| formula | symmetry | case | functional | remark | result |
|---|---|---|---|---|---|
| 5-layer stack of WS2 in AbA BcB CaC BcB CbC stacking | - | stacking listed bottom to top, anions in uppercase | HSE06 on r2SCAN+rVV10 geometries | not checked against measurements | VB edge position at Γ relative to E_vac on the upper side -5.505 eV; contribution of layer 1 from the bottom to the valence band maximum 4 %; contribution of layer 2 from the bottom to the valence band maximum 25 %; contribution of layer 3 from the bottom to the valence band maximum 42 %; contribution of layer 4 from the bottom to the valence band maximum 24 %; contribution of layer 5 from the bottom to the valence band maximum 4 % |
| cubic nickel monoaluminide | Pm3̄m | [001] step on the (110) surface, unreconstructed, monatomic height | r2SCAN+rVV10 on rescaled PBEsol geometries | this method missed its lab check | isolated-step energy per unit length (extrapolated from terrace widths of 6.1 to 14.2 Å) 100.2 meV/Å |
| SnO2 (P42/mnm) with H on 1.56% of the O sites (8.6×10²⁰ cm⁻³) | - | periodic array of neutral dopants, at the undoped r2SCAN lattice, no spin-orbit coupling | HSE06 on r2SCAN geometries | not checked against measurements | Fermi energy measured from the bottom of the conduction band in the dopant-free host with as many added electrons and a uniform neutralizing background 1.159 eV |
| amorphous InGaZnO₄ with a low mass density of 5.24 g cm⁻³ | - | Zn atom (bonded to 4 O; 3.80 Å from the defect) at an O vacancy holding one H (charge +1; as H on metal; the missing O was bonded to 2 In and 1 Ga; nearest metals Ga at 1.8 Å, In at 2.3 Å, In at 2.4 Å, Ga at 3.3 Å and In at 3.4 Å) | LAK on r2SCAN geometries | such values missed their lab check; a learned potential made the glass | C_Q(⁶⁷Zn) 26.5 MHz |
| the transition state of the gas-phase reaction Hf(CH3)2Cp2 + cyclo[NHSiH2NHSiH2] → Hf(NHSiH2NHSiH2CH3)(CH3)Cp2 | - | singlet path; second reactant: a molecular model of a silazane ring of two Si; surface modeled: silicon nitride | ωB97X-D3(BJ) | - | interatomic distance R(Si-C) of the incipient bond 2.38 Å; Mayer bond index for the forming Si-C bond 0.41 |
| neutral He atom interacting with a neutral Se atom in vacuum | - | lowest electronic state found, relative to the separated-atom limit | scalar-relativistic Hartree-Fock | not checked against measurements | interaction energy at a separation of 0.07 Å 8233.9 eV; interaction energy at a separation of 0.1 Å 4824.3 eV; interaction energy at a separation of 0.125 Å 3361.8 eV; interaction energy at a separation of 0.15 Å 2444.1 eV; interaction energy at a separation of 0.2 Å 1395.6 eV; interaction energy at a separation of 0.25 Å 861.9 eV |
| gas-phase dissociative ionization e⁻ + HfCp2(OMe)2 → HfCp(OMe)2⁺ + Cp + 2 e⁻ | - | - | ωB97M-V//ωB97X-D3(BJ) | not checked against measurements | 0 K thermochemical limit for the reaction 9.32 eV |
| substitutional F on the O site in amorphous In-Zn-O (In:Zn = 1:2) | - | O site with nearest neighbors before doping at 1.92, 1.99, 2.06 Å (Zn) and 2.28 Å (In), EC − EF = 0, energies referred to ½F₂ and ½O₂ | HSE06 hybrid DFT | a learned potential made the glass; not checked against measurements; one site in one model; includes a lasting rearrangement of the glass | formation energy at charge +1 -1.38 eV |